| Formula | Symmetry | Case | Functional | Remark | Result |
|---|---|---|---|---|---|
| orthorhombic ordered Mg0.5Zn0.5LaIn | Cmme, No. 67 | - | r2SCAN meta-GGA | - | formation energy -0.42 eV per atom |
| BaK2GeSSe3 | P1 | on the lattice of BaAg2GeSSe3 | r2SCAN meta-GGA | - | electron band mass 0.45 m_0 |
| orthorhombic BaPdSn2 | Pnma, No. 62 | - | MS-PBEl | doubtful: it includes the strain energy of another functional's geometry | formation energy -0.65 eV per atom |
| tetragonal Al4C5Nb | I4/m, No. 87 | - | SevenNet-l3i5 (machine-learned potential) | - | formation energy 0.33 eV per atom |
| tetragonal AsTaTe | P4/nmm, No. 129 | - | r2SCAN meta-GGA | - | formation energy -0.14 eV per atom |
| monoclinic AgAlMgTe3 | Cm, No. 8 | - | r2SCAN meta-GGA | - | electron band mass 0.19 m_0 |
| orthorhombic BeS3TeZn3 | Imm2, No. 44 | Cm atomic arrangement with 42% mixed pairs | HSE06 hybrid DFT | - | strong-absorption edge at α = 10 × 10⁴ cm⁻¹ 4.134 eV; optical reflectivity at a wavelength of 589 nm 18.59 %; refractive index at a wavelength of 589 nm 2.516; imaginary refractive index (589 nm) 0.000; refractive index at a wavelength of 193 nm 3.327; imaginary refractive index (193 nm) 2.046 |
| trigonal In2NTi6 | P-3m1, No. 164 | under an applied pressure of 4.5 GPa | r2SCAN meta-GGA | - | calculated VBM–CBM gap 0.00 eV |